DFT results

(010) monoclinic Ba2Cu2HfS5 surface in C2/m, slab thickness = 7.8 Å by r²SCAN → surface energy 0.53 J/m^2
(100) tetragonal AgBGeO4 surface in I-4, slab thickness = 9.7 Å by LAK (remark: doubtful: it includes the strain energy of another functional's geometry) → surface energy 1.32 J/m^2
(110) tetragonal Sc5ZrAu4 surface in P4/mmm, slab thickness = 7.0 Å by HSE (remark: doubtful: it includes the strain energy of another functional's geometry) → surface energy 1.25 J/m^2
(001) perovskite InCrO3 surface, slab thickness = 7.7 Å by GGA-PBEsol (remark: not the ground state) → surface energy 1.53 J/m^2